{"compound": "zinc blende GaAs", "space_group": "F-43m", "system": "V_Ga-Sn_Ga, charge -1, spin 1/2, about C1 symmetry, nucleus: As with 4 Ga at 2.45 to 2.48 Å, 4.07 Å from the atom with the most spin, the higher in isotropic coupling's size of 2 such", "method": "r2SCAN on HSE06 geometries", "remark": "probably depends on the cell's size; sensitive to the k-mesh", "arsenic-75 quadrupolar coupling constant CQ [MHz]": 11.1, "net spin within the atom's Voronoi cell [electrons]": 0.047}